At the DFT (r2SCAN) level, PtNiCu₄Ga₄ (P4mm, No. 99) (remark: doubtful: the k-mesh, or the interpolation on it, may be too coarse) shows a DOS within ~0.2 eV of EF of 0.409 states/eV per atom.

At the DFT-PBE level, WMoN₂ (P3m1, No. 156) (+1% uniaxial deformation along [112̄0], cell otherwise fixed) shows a DOS within ~0.2 eV of EF of 0.689 states/eV per atom, a strain-induced change in total energy of 1.200 meV atom⁻¹ and a uniaxial stress σ (positive in tension) of 3.361 GPa.

According to optB88-vdW, Th2Sn (I4/mcm) has a DOS within ~0.2 eV of EF of 0.806 states/eV per atom.

At the DFT-PBE level, SmPd₂Al₂ (I4/mmm, No. 139) (cell parameters taken from SmPd₂Ga₂) shows a DOS within ~0.2 eV of EF of 1.970 states/eV per atom, a degree of spin polarisation around EF of 65.88 % and a maximum spin magnetic moment on a single atom of 5.435 μ_B.